Computed values

| Crystal | System | Method | Remark | Highest phonon wavenumber at q = 0 (without LO–TO splitting) [cm⁻¹] | experimental value |
|---|---|---|---|---|---|
| tetragonal PbTiO₃ | -3% uniaxial strain along [100] | PET-OMAD-S (machine-learned potential) | without LO-TO splitting | 691 | unstrained PbTiO3 (tetragonal, P4mm): highest zone-centre phonon = 794 cm⁻¹ (single crystal, A1(LO3) mode, Raman) |